Nb6Ta2Ti in P-31m
functional: SevenNet-0 (machine-learned potential)
E_form: -0.01 eV atom⁻¹